Simulation summary

## KBiO2 (space group P2/c)
DFT-r2SCAN results
crystallographic density D_x: 6.21 g/cm3
decomposition energy ΔE_d (compound minus competing phases): 65 meV atom⁻¹
E_coh per atom: 3.63 eV per atom

## LaRe2Si2C (space group P4/mmm), non-spin-polarized
DFT-r2SCAN results
crystallographic density D_x: 10.22 g/cm3
E_coh per atom: 6.41 eV per atom
DOS at E_F: 0.73 per eV per atom

## tetragonal Mn2NiGa (space group I-4m2)
DFT-r2SCAN results
enthalpy of formation: -0.26 eV per atom

## Ti2Co4HgSn (space group R-3m)
DFT-r2SCAN results
maximum atomic magnetic moment μ_max: 1.46 Bohr magnetons
μ_0M: 0.00 T
spin polarization ratio at the Fermi energy (absolute value): 0.0 %
energy by which FM order is favored over the best competing order: -55 meV per magnetic atom

## Li2Mn2OTe2 (space group P21/m)
DFT-r2SCAN results
maximum atomic magnetic moment μ_max: 3.95 Bohr magnetons
μ_0M: 0.00 T
energy by which FM order is favored over the best competing order: -116 meV per magnetic atom

## CsCr2F6 (space group C2/m)
PBE+U results
average volume per atom: 17.0 Å3/atom

## RbVMoCl6 (space group P312)
r2SCAN+U+rVV10 results
magnetic moment per atom: 0.00 μB per atom

## Cs6AuSbTe (space group P-6)
DFT-HSE06 results
computed minimum direct band gap: 1.03 eV

## TiNiSi (space group F-43m), compare: structure
DFT (LDA) results
LDA-calculated energy gap: 0.82 eV

## HfZrTi2Al2 (space group P-6m2)
DFT-r2SCAN results
enthalpy of formation: -0.35 eV per atom

## NiMnF6 (space group Fm-3m)
r2SCAN+U results
energy of antiparallel relative to parallel spins with identical cell and atomic positions: 31.9 meV per magnetic atom
change in E_AFM − E_FM per 1% volume expansion: -0.97 meV per magnetic atom
excess volume ΔV/V of the FM configuration over the antiparallel configuration: -0.28 %
ratio of local moment magnitudes in the ferromagnetic state to those in the antiferromagnetic state: 1.01

## Ruddlesden-Popper Sr2TiO4 (space group I4/mmm)
DFT-r2SCAN results
crystallographic density D_x: 5.01 g/cm3
decomposition energy ΔE_d (compound minus competing phases): -11 meV atom⁻¹
E_coh per atom: 6.15 eV per atom
experimental value: density = 4.7 g/cm³